Computed values

| Formula | Space group | Case | Functional | Remark | Result |
|---|---|---|---|---|---|
| diffusion of the Si vacancy along the Σ11 (113)[1-10] symmetric tilt grain boundary in fluorite NiSi2 | - | - | r2SCAN meta-GGA | not checked against measurements | migration barrier (along [1-10]) 0.62 eV; migration barrier (along [33-2]) 2.05 eV; migration barrier in the easiest direction minus the bulk's -0.76 eV; migration barrier in the easiest direction minus the bulk's, plus the segregation energy -1.08 eV |
| hexagonal molybdenum monocarbide | P-6m2 | copper diffusing by the vacancy mechanism, substituting for Mo, as a complex with a vacant Mo site | PBEsol on r2SCAN geometries | not checked against measurements; activation energies built on it missed their lab check | migration barrier (within the (001) plane) 2.93 eV; upper bound on the migration barrier (in all three dimensions) 3.61 eV; top of the highest hop in which the guest moves (above the lowest guest-vacancy pair) 1.65 eV |
| TiN | Fm-3m | W migration by the vacancy mechanism, on Ti's site, paired with a vacancy of Ti | r2SCAN meta-GGA | not checked against measurements; activation energies built on it missed their lab check | migration barrier (in all three dimensions) 4.39 eV; top of the highest hop in which the guest moves (above the lowest guest-vacancy pair) 4.39 eV |
| wurtzite aluminum nitride | P63mc | interstitial gallium (Ga_i) diffusion, path: the lowest for long-range travel within one plane, charge +3 | r2SCAN meta-GGA | not checked against measurements | migration barrier 1.44 eV |
| the Rh adatom on Si-terminated B20 RhSi(110) | - | ideal cut, lowest-energy termination | DFT (PBEsol) | the same calculation in r2SCAN missed its lab check on pure metals' adatoms | migration barrier (along [001]) 0.67 eV; activation energy of diffusion, formation plus migration (along [001], stoichiometric crystal at 300 °C) 1.95 eV; migration barrier counted from the lowest metastable state on its path (along [001]) 0.54 eV |
| CaF2 | Fm-3m | O migration by the vacancy mechanism, path: the lowest for long-range travel, on F's site, paired with a vacancy of F, charge 0 | r2SCAN meta-GGA | not checked against measurements | migration barrier 1.01 eV; migration volume (positive if pressure raises the barrier) 0.6 Å³; slope of the migration barrier with tensile biaxial strain in the (001) plane (minimum over orientations) -81 meV/%; slope of the migration barrier with tensile biaxial strain in the (001) plane (maximum over orientations) 34 meV/%; slope of the migration barrier with tensile strain under uniaxial stress along [110] (minimum over orientations) -50 meV/%; slope of the migration barrier with tensile strain under uniaxial stress along [110] (maximum over orientations) 9 meV/% |
| 3C-gallium phosphide | - | interstitial chlorine (Cl_i) diffusion, path: the lowest for long-range travel, charge +1 | DFT (PBEsol) | not checked against measurements | migration barrier 1.02 eV |
| the Al vacancy on Al-terminated C2/m Al8Mo3(001) | - | ideal cut, lowest-energy termination, cell with β = 101° | RPBE | the same calculation in r2SCAN missed its lab check on pure metals' adatoms; uses lower magnetic states in which it wasn't relaxed | migration barrier (along [0-10]) 0.99 eV; activation energy of diffusion, formation plus migration (along [0-10], stoichiometric crystal at 300 °C) 1.32 eV; migration barrier (across [0-10]) 0.99 eV; activation energy of diffusion, formation plus migration (across [0-10], stoichiometric crystal at 300 °C) 1.32 eV |
| germanium-I | - | interstitial carbon (C_i) diffusion, path: the lowest for long-range travel, charge 0 | DFT (PBEsol) | - | migration barrier 0.72 eV |
| rhombohedral calcium disilicide | R-3m | missing silicon atom (v_Si) | DFT (PBEsol) | the same calculation in r2SCAN missed its lab check on diffusion in compounds; a lower path may exist | migration barrier (along c) 4.33 eV; activation energy of diffusion, formation plus migration (along c, stoichiometric crystal at 300 °C) 5.41 eV |
| NbC | Fm-3m | W migration by the vacancy mechanism, on Nb's site, paired with a vacancy of Nb | optB86b-vdW on r2SCAN geometries | not checked against measurements; activation energies built on it missed their lab check | migration barrier (in all three dimensions) 4.86 eV; top of the highest hop in which the guest moves (above the lowest guest-vacancy pair) 4.74 eV |
| alpha-alumina | R-3c | interstitial lithium (Li_i) diffusion, path: the lowest for long-range travel within one plane, charge +1 | r2SCAN meta-GGA | not checked against measurements | migration barrier 2.58 eV |
| Ni vacancy on Al-terminated D513 Ni2Al3(0001) | - | lowest-energy termination, no surface reconstruction | r2SCAN meta-GGA | this method missed its lab check on pure metals' adatoms; this ideal face wouldn't be stable in equilibrium | migration barrier 2.21 eV; activation energy of diffusion, formation plus migration (stoichiometric crystal at 300 °C) 2.66 eV |
| adsorbed vanadium atom on the Al-terminated (101) facet of Al3V in the D0_22 phase | - | lowest-energy termination, no surface reconstruction | RPBE | the same calculation in r2SCAN missed its lab check on pure metals' adatoms; its lowest form is V on Al's site plus Al adatom; uses lower magnetic states in which it wasn't relaxed; this ideal face wouldn't be stable in equilibrium | migration barrier (along [010]) 1.23 eV; activation energy of diffusion, formation plus migration (along [010], stoichiometric crystal at 300 °C) 1.47 eV; saddle-point energy relative to the unreconstructed defect (along [010]) 0.70 eV |
| cubic titanium carbide | Fm-3m | interstitial tungsten (W_i) diffusion | r2SCAN meta-GGA | not checked against measurements; a lower, disordered structure isn't counted | migration barrier (in all three dimensions) 1.94 eV; solution energy at the highest saddle (against bulk W) 10.83 eV; energy of the true interstitial above the lowest form, where it takes a host atom's site 1.37 eV; migration barrier as a true interstitial, never resting on a host atom's site 1.53 eV |
| hexagonal niobium nitride | P-6m2 | molybdenum diffusing by the vacancy mechanism, substituting for Nb, as a complex with a vacant Nb site | RPBE on r2SCAN geometries | not checked against measurements; activation energies built on it missed their lab check | migration barrier (along [001]) 3.10 eV; upper bound on the migration barrier (in all three dimensions) 3.29 eV; top of the highest hop in which the guest moves (above the lowest guest-vacancy pair) 1.54 eV |